Simulation summary

At the r²SCAN level, Al$_{3}$Ga$_{4}$MgLa$_{2}$ (P$\bar{4}$m2) shows an average Bader charge of La of 1.41 e, an average Bader charge of Mg of 1.49 e, an average Bader charge of Ga of -1.79 e and an average Bader charge of Al of 0.95 e.

According to r²SCAN, VTiNaS$_{4}$ (Cm) has a ΔE$_{hull}$ of 0.0 meV atom⁻¹, a cohesive energy of 4.60 eV atom⁻¹ and a ρ$_{calc}$ of 2.92 g/cm³.

According to r²SCAN with spin–orbit coupling, PaAcSr$_{2}$As$_{4}$ (P2/m) has a VB spin splitting of 0.00 meV, a valence-band spin-splitting coefficient α of 0.00 eV Å, a spin splitting Δ$_{CB}$ of 0.00 meV and a linear spin-splitting coefficient of the conduction band of 0.00 eV Å.

According to r²SCAN+U+rVV10 shifted to the HSE06 gap, TiAuF$_{6}$ (P$\bar{1}$) has an energy at which direct absorption first reaches 1 per micrometre of 3.10 eV, a computed energy difference ΔE (absorption onset minus band gap) of 0.07 eV, an energy at which direct absorption first reaches 10 per micrometre of 3.10 eV, a 589 nm absorption coefficient due to k-conserving transitions of 0.00 per μm and an ideal solar cell efficiency η (thickness L = 0.5 μm, direct absorption) of 1.8 %.